Simulation summary

formula; space group; system; theory; atomic volume [Å^3/atom]
tetragonal AlAsGa₄N₄; I4̄m2; under 20 GPa pressure; r2SCAN+SOC; 11.7